First-principles data

According to r2SCAN-D4//ωB97X-D3(BJ), the gas-phase reaction between Pt(acac)2 and BCl$_3$ that forms Pt(acac)Cl and BCl$_2$OC(CH$_3$)(CHC(CH$_3$)(O)) (acac: acetylacetonate) (remark: not checked against measurements) has a reaction enthalpy at 298 K of 40.2 kJ/mol. At the r2SCAN on HSE06 geometries level, a nearest-neighbor $\mathrm{Hf_{Al}}$–$\mathrm{Hf_{Al}}$ pair in α-Al$_2$O$_3$ (space group R$\bar{3}$c, no. 167) (charge +1, spin 1/2, about D3 symmetry) shows a net spin on all the Al atoms of 0.02 electrons, a net spin on all the Hf atoms of 0.67 electrons and a net spin on all the O atoms of 0.31 electrons. At the ωB97M-V/SMD//B3LYP-D4 level, TS3, Ge-O scission of Ge(OH)-OGeOH (GeO cluster) by HF + H$_3$O⁺, aqueous (3 further explicit waters, etchant at 1 mol/L, its parts already together, associative path; at this point: H transfer) shows a Ge-O Wiberg bond order (bond to the leaving group) of 0.64, an intrinsic atomic orbital charge on the central Ge of 0.96 e and an intrinsic atomic orbital charge on the leaving O of -0.81 e. At the PBEsol ΔSCF on r2SCAN+rVV10 geometries level, an F atom (bonded to Si; one of 2 alike) of intact adsorbed SiF4 on bare anatase-phase TiO$_2$ (101) substrate (adsorbate coverage of 0.86 per nm²) (remark: its lab check passed, but had no case like this; at best metastable, as a reacted form is lower) shows a core-level F 1s binding energy (from the vacuum level of the adsorbate-free surface, calibrated to one measured line) of 691.48 eV.